DFT results

DFT-LDA predicts that FeAlSi2 (Cmcm) (+3% uniaxial strain along [001]) has a DOS within ~0.2 eV of EF of 0.375 states/eV per atom.